Simulation summary

crystal, system, method, remark, result
clean (100) surface of silicon with p(2×2) ordering of buckled dimers, "Si atom (bonded to H and 3 N) of intact adsorbed SiH(NMe2)3, at a coverage of 0.85/nm²", HSE06 ΔSCF on r2SCAN+rVV10 geometries, "its lab check passed, but had no case like this; at best metastable, as a reacted form is lower", "core-level Si 2p3/2 binding energy (from the vacuum level of the adsorbate-free surface, calibrated to one measured line) 108.12 eV; core-level Si 2p3/2 binding-energy shift (relative to the substrate's own line) 3.83 eV"
"dried amorphous SiO2, with strained, exposed Si and 1.4 free OH per nm²", "surface Si atom (bonded to 3 O, and to Cl of the adsorbate; 1.5 Å below the adsorbate-free surface's top heavy atom) beside reacted Si(nPr)Cl3 (split into C3H7Cl2Si (on O) and Cl (on Si)), coverage 0.69 per nm²", HSE06 ΔSCF on r2SCAN+rVV10 geometries, "its lab check passed, but had no case like this; one small patch, and a learned potential made the glass; the surface is metastable, as it has a lower form; other products may be lower", "core-level Si 2p3/2 binding energy (from the vacuum level of the adsorbate-free surface, calibrated to one measured line) 109.23 eV; core-level Si 2p3/2 binding-energy shift (relative to the substrate's own line) 0.38 eV"
(2×2)-O_hcp/Ru(0001) at θ_O = 0.25, "Si atom (bonded to 2 H and 2 Cl) of intact adsorbed SiH2Cl2, at a coverage of 0.99/nm²", PBEsol ΔSCF on r2SCAN+rVV10 geometries, "its lab check passed, but had no case like this; at best metastable, as a reacted form is lower", "core-level Si 2p3/2 binding energy (from the Fermi level, calibrated to one measured line) 101.77 eV"
clean (0001) surface of β-Si3N4, "surface Si atom (bonded to 3 N, and to Cl of the adsorbate; 0.2 Å below the adsorbate-free surface's top heavy atom) beside reacted SiMe3Cl (split into C3H8Si (on N and Si), H (on N) and Cl (on Si)), at a coverage of 0.67/nm²", HSE06 ΔSCF on r2SCAN+rVV10 geometries, "its lab check passed, but had no case like this; the surface is metastable, as it has a lower form; other products may be lower", "core-level Si 2p3/2 binding energy (from the vacuum level of the adsorbate-free surface, calibrated to one measured line) 107.62 eV; core-level Si 2p3/2 binding-energy shift (relative to the substrate's own line) 0.81 eV"
"bare NiSi(010), in the setting Pnma, whose b is the shortest axis", "surface Si atom (bonded to 4 Ni and Si, and to O of the adsorbate; 0.2 Å above the adsorbate-free surface's top heavy atom) beside intact adsorbed OH, coverage 0.89 per nm²", RPBE ΔSCF on r2SCAN+rVV10 geometries, "its lab check passed, but had no case like this; the thin slab distorts; the surface is metastable, as it has a lower form", "core-level Si 2p3/2 binding energy (from the Fermi level, calibrated to one measured line) 99.87 eV; core-level Si 2p3/2 binding-energy shift (relative to the substrate's own line) 0.20 eV"
"bare CoSi2(111), ending in a Si-Co-Si trilayer", "surface Si atom (bonded to 3 Co and 3 Si, and to F of the adsorbate; 0.2 Å below the adsorbate-free surface's top heavy atom; one of 3 alike) beside reacted ClF3 (split into Cl (on Si) and 3 × F (on Si)), coverage 0.91 per nm²", r2SCAN ΔSCF on r2SCAN+rVV10 geometries, "its lab check passed, but had no case like this; other products may be lower", "core-level Si 2p3/2 binding energy (from the Fermi level, calibrated to one measured line) 100.23 eV; core-level Si 2p3/2 binding-energy shift (relative to the substrate's own line) 0.84 eV; initial-state part of the Si 2p3/2 shift (relative to the substrate's own line) 0.59 eV; final-state (screening) part of the Si 2p3/2 shift (relative to the substrate's own line) 0.25 eV"
clean α-Al2O3(0001), "Si atom (in C4H12NSi; bonded to 2 C and N, and to O of the surface) of the adsorbed product of the step SiMe2(NMe2)2 → SiMe2(NMe2)* + NMe2*, at a coverage of 0.73/nm²", PBEsol ΔSCF on r2SCAN+rVV10 geometries, "its lab check passed, but had no case like this; the product may have lower forms", "core-level Si 2p3/2 binding energy (from the vacuum level of the adsorbate-free surface, calibrated to one measured line) 106.58 eV"